Computed values

PBEsol gives GaSb ((110) biaxial strain, ε = -0.75%) a strain energy of 1.545 meV/atom and an average in-plane stress (σ_xx + σ_yy)/2 (tensile > 0) of -0.763 GPa. EAM (force field) predicts that Fe2Pt3Ni3 (Pmm2) (+2.4% biaxial strain in the (001) plane, other dimensions held) has a strain energy of 17.25 meV/atom and an average in-plane stress (σ_xx + σ_yy)/2 (tensile > 0) of 8.958 GPa.